First-principles data

## Zr2GaB (R-3m)
HISS results
density of electronic states g(E) within roughly 0.2 eV on either side of the Fermi level: 0.336 states/eV per atom
Fermi-surface average of vF: 6.327 10⁵ m/s